First-principles data

hexagonal Ti5Si3 [P63/mcm, no. 193], hop of a host Si atom into an adjacent Si vacancy, 3.97 Å jump with fractional vector 0.39, 0.61, 0 by PBEsol + a wind-force scattering model (remark: the same calculation in r2SCAN missed its lab check; may be far off, as the crystal has few carriers; not relaxed in its magnetic state; another atom leaves its site on the way; its sign is often wrong in transition metals) -> electron-wind coefficient K, the wind's effective charge times the resistivity (negative if pushed along the electron flow) (current along the jump) 282 μΩ cm